Simulation summary

According to PBEsol, the (100) facet of RhAu3Cu4 [C2/m] (10.0-Å-thick slab) has a γ_surf of 1.7 J/m^2.
At the r2SCAN level, ordered Sr2Al1.5Ga1.5 [Amm2] shows a DOS within ~0.4 eV of EF of 0.552 states/eV per atom, a polycrystalline shear modulus in the Voigt-Reuss-Hill approximation of 27.81 GPa, a polycrystalline Young's modulus (Hill) of 67.11 GPa, a ν_VRH of 0.207, a polycrystalline longitudinal sound velocity of 4.539 km/s and a transverse elastic wave velocity in the polycrystal of 2.760 km/s.
At the rev-vdW-DF2 level, neutral B in an interstitial position in BaSrCa2Pt [P4/mmm] (vs. pure elements, 30 atoms/cell) (remark: doubtful: it includes the strain energy of another functional's geometry) shows a defect formation energy of 1.5 eV.
According to N12, Ge at the In position in CuIn [P63/mmc] (substituted fraction x = 1/12) (remark: doubtful: it includes the strain energy of another functional's geometry) has a substitutional energy of 0.1 eV.
At the r2SCAN+D3(BJ) level, Sb substituting for S in SO3 [P21/c] (25% Sb) shows a cell length b of 4.127 Å, an average distance from the dopant site to its 2 nearest neighbors of 1.853 Å and a relative variation of the volume per atom of 1.575 %.
At the r2SCAN level, O at the N position (site 1 of 3) in ScHf4N5 [C2/m] (substituted fraction x = 1/15) shows a unit-cell parameter a of 5.539 Å, a cell length b of 3.197 Å, a unit cell dimension c of 13.18 Å, an average distance from the dopant site to its 6 nearest neighbors of 2.348 Å and a relative variation of the volume per atom of 0.171 %.
According to PBEsol, a neutral B antisite on the P site (site 5 of 5) in AlB5P5As [Pm] (periodic cell with 24 atoms) has a calculated occupied-unoccupied gap of 0.000 eV.
At the PBEsol+DMFT level, S at the O position (site 1 of 3) in RbScCr2O8 [C2/m] (substituted fraction x = 1/24) shows a largest screened d-shell local moment in the paramagnetic phase of 0.000 μ_B and a maximum equal-time d-shell moment of 1.730 μ_B.
At the LDA level, Fe2Al3Si [Fd-3m] shows a DOS within ~0.4 eV of EF of 0.588 states/eV per atom.
According to vdW-DF2, the (100) facet of LuZnSn2 [P4/nmm] (4.3-Å-thick slab) (remark: doubtful: it includes the strain energy of another functional's geometry) has a γ_surf of 0.4 J/m^2.
At the PBEsol level, a neutral O-site vacancy (site 3 of 4) in Na4CoO4 [P-1] (vs. pure elements, 36 atoms/cell) (remark: not the ground state) shows a defect formation energy of 2.6 eV.
At the r2SCAN+SOC level, a neutral Au-site vacancy in AuAgIn4 [P4/mmm] (vs. pure elements, 24 atoms/cell) (remark: doubtful: it includes the strain energy of another functional's geometry) shows a defect formation energy of 1.3 eV.
According to HSE06, a slab cut parallel to the (10-10) plane of BaCa3Pd (≈14-Å-thick layer with the outermost Ba substituted by Sr, indices in the ordered crystal's lattice basis) has a work function Φ of 2.7 eV.
At the LDA level, KBiO2 [C2/c] (remark: doubtful: it includes the strain energy of another functional's geometry) shows a ΔHf of -1.6 eV atom⁻¹.
At the PBEsol level, Ca at the Sr position (3-fold site) in Sr5Pt2Sn [I4/mcm] (5% Ca doping) shows a DOS within ~0.4 eV of EF of 0.548 states/eV per atom.
According to r2SCAN, Nb4Co5Sb5 [I-4] has a unit-cell parameter a of 9.274 Å and a unit cell dimension c of 5.919 Å.
At the BEEF-vdW level, SrMgZnAuGa2 [C2/m] (remark: doubtful: it includes the strain energy of another functional's geometry) shows a ΔE_mix vs. P-3m1 SrMgZn2Ga2 and P-3m1 SrMgAu2Ga2 of 1.055 meV atom⁻¹.
At the PBEsol level, N at the O position (next to 2 Ti) in Ba3HfTi2O9 [Amm2] (5.56% N doping) shows a total spin magnetic moment of the cell of 0.999 μ_B and a largest atomic spin magnetic moment of 0.494 μ_B.
According to LDA, RbKCl2F12 [R-3] has a calculated E_gap of 3.4 eV.
At the HSE06 level, the (100) facet of Pt5Cu2Ga [Pbam] (8.1-Å-thick slab) (remark: doubtful: it includes the strain energy of another functional's geometry) shows a γ_surf of 2.0 J/m^2.
According to HSE06, Pb substituting for In (6-fold site) in CsIn3 [F222] (1 in 18) has a calculated occupied-unoccupied gap of 0.000 eV.
At the PBEsol level, a neutral Te-site vacancy (next to 3 In) in a sheet of InSbSeTe2 (vs. pure elements, 35 atoms/cell) (remark: doubtful: the k-mesh, or the interpolation on it, may be too coarse) shows a defect formation energy of 0.9 eV.
At the r2SCAN+SOC level, Ga substituting for Al (10-fold site) in LaAl [Cmcm] (1 in 16) shows a DOS within ~0.4 eV of EF of 0.617 states/eV per atom.
According to HSE06, the (010) surface of CuCdAlS3 [Cm] (7.6 Å film) has a mean NN distance of 2.269 Å, a separation of the film's two opposite outermost atomic planes of 6.364 Å and a shortest nearest-neighbor distance of 2.171 Å.
At the PBEsol level, S at the O position (site 3 of 6) in BaV3O8 [P21/m] (substituted fraction x = 1/32) shows a total spin magnetic moment of the cell of 4 μ_B and a largest atomic spin magnetic moment of 0.607 μ_B.
At the HSE06 level, a slab cut parallel to the (010) plane of FeCo2B (thickness ~10 Å, Ni replacing the outermost Co atoms) shows a calculated E_gap of 0.0 eV.
At the PBEsol level, InGa2AlAs4 [Pm] shows a calculated occupied-unoccupied gap of 0.176 eV.
According to r2SCAN+D3(BJ), a 2D sheet of Bi3Se4 [R-3m] (thickness of 2 layers) has a work function Φ of 4.6 eV.
According to HSE06, a neutral Ba-site vacancy in BaPd2Bi3 [R-3m] (periodic cell with 24 atoms) has a DOS within ~0.4 eV of EF of 0.365 states/eV per atom.
According to HSE06, Cu2Al [P-3m1] (remark: doubtful: it includes the strain energy of another functional's geometry) has a ΔHf of -0.2 eV atom⁻¹. As measured, Cu2Al (phase not stated) has a formation enthalpy of -16.5 kcal/mol, or -0.239 eV/atom (298 K).
According to HSE06, the (100) surface of In4GaAs5 [I-4m2] (4.2 Å film) has a mean NN distance of 2.540 Å, a separation of the film's two opposite outermost atomic planes of 2.789 Å and a shortest nearest-neighbor distance of 2.401 Å.
According to rev-vdW-DF2, a neutral native Ti interstitial in ordered Hf0.2Ti0.8S2 [P-3m1] (vs. pure elements, 60 atoms/cell) (remark: doubtful: it includes the strain energy of another functional's geometry) has a defect formation energy of -2.4 eV.